Simulation summary

DFT (PBEsol) run on orthorhombic magnesium metastannate (MgSnO3) (Pca21, orthorhombic) finished: conduction-band effective mass = 0.25 m₀
DFT (r2SCAN) run on orthorhombic ordered Cd0.8Hg0.2Te (Imm2, orthorhombic) finished: conduction-band effective mass = 0.07 m₀
DFT (PBEsol) run on monoclinic ordered Mg0.375Zn0.625O (Pm, monoclinic) finished: conduction-band effective mass = 0.24 m₀
DFT (PBE) run on Li2TaNbO6 (R-3) finished: conduction-band effective mass = 0.62 m₀
rev-vdW-DF2 run on monoclinic Ge4SSe2Te (Pm, monoclinic) (remark: doubtful) finished: conduction-band effective mass = 0.25 m₀
DFT (PBEsol) run on tetragonal Ba2ZrTiO6 (P4/mmm, tetragonal), +3.6% shear strain between [100] and [001] finished: conduction-band effective mass = 0.67 m₀
DFT-LDA run on hexagonal ZrSiC2 (P63mc, hexagonal) finished: conduction-band effective mass = 0.46 m₀
rSCAN run on trigonal CaH2O2 (P-3m1, trigonal) finished: conduction-band effective mass = 0.49 m₀
DFT (r2SCAN) run on Cs2S3 (Cmc21), on the lattice of Cs2Se3 finished: conduction-band effective mass = 0.75 m₀
DFT (PBE) run on tetragonal HfTiSi2O8 (I-4m2, tetragonal) finished: conduction-band effective mass = 3.27 m₀
DFT-LDA run on monoclinic hafnium trisulphide (HfS3) (P21/m, monoclinic) finished: conduction-band effective mass = 0.61 m₀
PBE+D3(BJ) run on AlGaPAs (Pmc21) finished: conduction-band effective mass = 0.23 m₀
DFT (PBE) run on SnBiSbTe4, sheet, +2% uniaxial strain in its plane, at right angles to a shortest lattice vector finished: conduction-band effective mass = 0.11 m₀
r2SCAN+D3(BJ) run on LiCuCl2 (R-3m), at 9 GPa finished: conduction-band effective mass = 0.77 m₀
DFT (PBE) run on monoclinic ordered Hf0.5Ti0.5O2 (C2/m, monoclinic) finished: conduction-band effective mass = 0.86 m₀
DFT (PBE) run on monoclinic PbSrZr2O6 (Cm, monoclinic) finished: conduction-band effective mass = 0.65 m₀